DFT results

Ni$_{16}$Ti$_7$MoO$_{32}$ (P-43m, cubic) by hybrid DFT (HSE06) (remark: the magnetic order is undecided) => magnetic moment 0.54 μB/atom
La12Bi3NbO28 (C2/m) by r2SCANh => magnetic moment 0.00 μB/atom
Ba3(BO3)(PO4) (P63mc) by DFT (r2SCAN) => magnetic moment 0.00 μB/atom
Be$_{16}$Ge$_8$Si$_7$CP$_{32}$ (I-4, tetragonal) by r2SCANh => magnetic moment 0.00 μB/atom
Co3Ge5Si (C2/m) by DFT (r2SCAN) (remark: the magnetic order is undecided) => magnetic moment 0.11 μB/atom
Ga$_2$BiP (I-42d, tetragonal) by r2SCAN+rVV10 => magnetic moment 0.00 μB/atom
Ba$_2$AgO$_2$Br$_2$ (I4/mmm, tetragonal) by r2SCAN+rVV10 => magnetic moment 0.00 μB/atom
Nb$_2$Co$_4$P$_3$ (P-62m, hexagonal) by DFT (r2SCAN) => magnetic moment 0.28 μB/atom
Hf6C2N3 (P-31m) by DFT (PBEsol) => magnetic moment 0.00 μB/atom
CoAs2O6 (P-31m) by r2SCANh => magnetic moment 0.00 μB/atom
CaAl2As2O7 (R32) by DFT (r2SCAN) => magnetic moment 0.00 μB/atom
Mg$_2$GaCr$_3$S$_8$ (R-3m, rhombohedral) by r2SCAN+rVV10 => magnetic moment 0.00 μB/atom